First-principles data

Ba23Sr8CaO32 in P4/mmm | r2SCAN0 | mean atomic volume: 19.9 Å3/atom
Fe3AlSi2 in P6/mmm | r2SCAN | maximum on-site magnetic moment: 1.96 μB | saturation magnetisation μ_0M_s: 0.00 T | absolute value of the spin polarization at E_F: 0.00 % | energy change from FM to the most stable non-FM ordering: -38 meV per magnetic atom
CdSiN2 in Pna21, (210) surface | r2SCAN | E_surf: 1.82 J/m2
MgIn2S4 in Fd-3m | r2SCAN | modulus of rigidity (G): 28 GPa | Young's modulus: 73 GPa
ordered Mg₀.₇₅Hg₀.₂₅S in P4̄3m, (331) facet | r2SCAN+rVV10 (remark: may be polar) | E_surf: 0.82 J/m2
ZrGeO4 in I41/a | a search for surface states (r2SCAN) | calculated extent of unoccupied surface states into the band gap: 0.00 eV | calculated extension of filled surface states into the gap from the valence band edge: 0.10 eV | calculated combined extension of occupied and unoccupied surface states into the gap: 0.10 eV
Sr₄Cu₂O₇ in Cmmm | HSE06 | calculated energy gap: 1.90 eV
CsInI₂ in P2₁/c | HSE06 | calculated energy gap: 2.43 eV